Calculated properties

Q: What does r²SCAN give for Zn₂Ru₄VNb [P4/mmm] (-1% uniaxial strain along [110])?
A: The atomic volume is 13.9 Å3/atom.

Task: estimate the HSE06+D3(BJ) result for C₂₁H₁₂OTe₂ [P2/c] (remark: doubtful: the cells may differ in a second way, such as a distortion that only some of them made, so their differences needn't come from the stated change).
Answer: computed minimum vertical band gap 1.509 eV

Task: estimate the HSE result for Zn₂CuBa [R3m].
Answer: density of states within about 0.2 eV of the Fermi energy 0.448 states/eV per atom and Fermi velocity averaged over the Fermi surface 6.824 10⁵ m/s

Q: What does HSE give for Bi₂VZr₃Ti₃ [P6̄2m]?
A: The atomic volume is 20.7 Å3/atom.

Task: estimate the r²SCAN result for BiCuBaS₃ [P2₁/m].
Answer: atomic volume 25.3 Å3/atom

Task: estimate the r2SCAN+D3(BJ)-ATM result for La2RhPdB2N2 [P-4m2].
Answer: atomic volume 14.1 Å3/atom

Q: What does LAK give for HfGe₂SiO₈ [Cmmm]?
A: The harmonic mean of the directional hole effective masses is 1.744 m_e.

Task: estimate the MACE-MPA-0 (machine-learned potential) result for Zn₁₂TaHfY₂ [P6̄m2].
Answer: atomic volume 16.8 Å3/atom

Q: What does GGA-PBEsol give for ZrSc₂Cd [P4/mmm]?
A: The atomic volume is 21.9 Å3/atom.

Q: What does MACE-MPA-0 (machine-learned potential) give for CuRhCa₃ [P2₁/m] (+0.8% biaxial strain in the (100) plane)?
A: The atomic volume is 25.5 Å3/atom.

Task: estimate the PET-OMat-S (machine-learned potential) result for NiPd₄Fe₄Mn [P4mm].
Answer: softest optical mode frequency at q = 0 (negative if unstable) 53.80 cm⁻¹

Task: estimate the r2SCAN+D3(BJ) result for C6H10S2 [P21/c] (-1.5% biaxial strain in the (001) plane).
Answer: harmonic mean of the directional hole effective masses 1.290 m_e

Q: What does HSE give for Mo₃ZrS₂Te₆ [P3m1] (on the lattice of TiMo3S2Te6)?
A: The computed band-gap energy is 0.00 eV.

Task: estimate the MACE-MPA-0 (machine-learned potential) result for ZnAgSc₂ [Pmma].
Answer: enthalpy of formation -0.33 eV/atom

Q: What does HSE06+D3(BJ) give for Pt₃VSe₆Te₂ [P3m1] (+1% uniaxial strain along [11-20])?
A: The total magnetic moment per atom is 0.14 μB per atom.

Task: estimate the TM result for PtRhV₂ [Cmmm].
Answer: atomic volume 13.7 Å3/atom

Task: estimate the GGA-PBEsol result for Ti₃Ni₂Pt₃Co [Imm2].
Answer: density of states within about 0.2 eV of the Fermi energy 1.218 states/eV per atom

Task: estimate the rev-vdW-DF2 result for NbMoWSSe5 [Cm] (+1.2% biaxial strain in the (001) plane).
Answer: density of states within about 0.2 eV of the Fermi energy 0.376 states/eV per atom, energy relative to the unstrained structure 3.478 meV atom⁻¹ and average of the two in-plane principal stresses (tension taken as positive) 2.393 GPa

Task: estimate the rMS-RPBEl result for In₅As₂Sb₃ [Imm2].
Answer: atomic volume 33.0 Å3/atom

Q: What does r²SCAN give for Al₂PAs [P4̄m2] (remark: without LO-TO splitting)?
A: The highest phonon wavenumber at q = 0 (without LO–TO splitting) is 449 cm⁻¹.

Q: What does GGA-PBEsol give for FeCo3Ni3 [Cm]?
A: The density of states within about 0.2 eV of the Fermi energy is 1.093 states/eV per atom, the spin polarization around the Fermi energy is -70.55 % and the maximum local spin moment is 2.552 μB.

Q: What does optB88-vdW give for Ba3C [Cmme]?
A: The density of states within about 0.2 eV of the Fermi energy is 1.352 states/eV per atom.

Q: What does r²SCAN give for BaPbCoGe2 [I4mm]?
A: The enthalpy of formation is -0.22 eV/atom.

Q: What does GGA-PBEsol give for CaNiN [P42/mmc]?
A: The enthalpy of formation is -0.75 eV/atom.